Simulation summary

We ran MACE-MPA-0+D3(BJ) (machine-learned potential) on orthorhombic CuF2 (Pbca) (+1% uniaxial strain along [100]) and found that its E(ε) − E(0) is 0.216 meV/atom and its σ (uniaxial, tension positive) is 0.600 GPa.